Calculated properties

The (001) surface of LaB12 (Fm-3m) (11.4 Å film) was studied in PBE, where its γ$_{surf}$ equals 3.20 J m-2. Within MACE-MPA-0 (machine-learned potential), the Ru$_{3}$Ga (100) surface (I4/mmm) (3.7 Å film) is found to have a γ$_{surf}$ of 1.99 J m-2.